baddeleyite-type hafnia, boron-on-hafnium substitution, charge -1, C1 symmetry by RPBE at r2SCAN's lattice => average distance between the defect B atom and 3 neighboring O atoms 1.387 Å
quartz (silica) [#154], arsenic-on-silicon substitution neighboring a boron-on-silicon substitution, charge 0, C1 symmetry by PBEsol at r2SCAN's lattice (remark: the structure may be metastable in r2SCAN) => average distance between the defect B atom and 3 neighboring O atoms 1.432 Å
HfSiO4 [I41/amd], B on Si's site next to F on O's site, charge 0, Cs symmetry by r²SCAN => average distance between the defect B atom and 3 neighboring O atoms 1.395 Å, d_min(F–Hf) at the defect 2.081 Å, total spin moment m_spin 0 Bohr magnetons